Calculated properties

Task: estimate the HSE06 on r2SCAN+rVV10 geometries result for polar o-Hf0.5Zr0.5O2 with 3.12% of the cations replaced by Ba and 1.56% of the O sites left vacant as compensation (in-plane lattice fixed to the polar phase's (001) plane at +1% biaxial strain, most stable orientation of this phase, one Zr16Hf15BaO63 special quasirandom structure) (remark: not checked against measurements).
Answer: highest occupied electronic level measured from that of the polar Pca2_1 film, with energies lined up at the anions -0.02 eV and ΔEC relative to the polar Pca21 film (aligned at the anions) 0.06 eV